Simulation summary

r²SCAN+rVV10 gives SbPF6 (space group Pm) a nearest-neighbour bond length d(P–F) of 1.58 Å and a nearest-neighbour bond length d(Sb–F) of 1.92 Å.